Simulation summary

Crystal & Symmetry & Method & E$_{pin}$(p-type) − E$_{VBM}$ [eV] & Depth of the n-type pinning level below the bottom of the conduction band [eV] \\
\hline
Ca4Sb2Se3Cl2 & R-3m & the study of doping limits (r2SCAN+rVV10, against HSE06's band edges) & -0.62 & 0.19 \\